At the PBEsol+D3(BJ)-ATM level, monoclinic gold(I) iodide (AuI) (space group C2/m, monoclinic) (remark: without LO-TO splitting) shows a highest optical phonon frequency at Γ of 181 cm^-1.
At the r²SCAN-L level, tetragonal Al4SnSiS2 (space group I-4, tetragonal) shows a formation energy per atom of -0.39 eV/atom.
According to GGA-PBEsol, rhombohedral ordered Li2S0.5Se0.5 (space group R-3m, rhombohedral) has a volumetric mass density of 2.360 g/cc, an average nearest-neighbor distance of 2.477 angstrom, an a-axis length of 4.104 angstrom, a unit-cell edge length c of 20.09 angstrom and a mean radius of the first coordination shell around the lithium site of 2.664 angstrom.
At the GGA-PBEsol level, cubic Lu3Zr (space group Pm-3m, cubic) (remark: doubtful) shows an average vF of 2.730 10⁵ m/s.